With r2SCAN+rVV10, we obtain for orthorhombic B₄O₇Sn (space group P2₁2₁2) a volume per atom of 9.8 A^3/atom.